## SrPbBr2F2 (No. 99)
HSE06 results
formation energy: -2.48 eV per atom

## YPdZn (No. 62), (101) face
r2SCAN+rVV10 results
work function: 3.45 eV

## FeAsS (No. 14), (11-1) face, ISPIN = 1
r2SCAN results
surface energy: 1.54 J/m²

## GaSiO3 (No. 162), (10-11) face
r2SCAN results
remark: about 0.7 eV less on a face of like energy
semilocal electron affinity: 2.53 eV
semilocal ionisation energy: 7.11 eV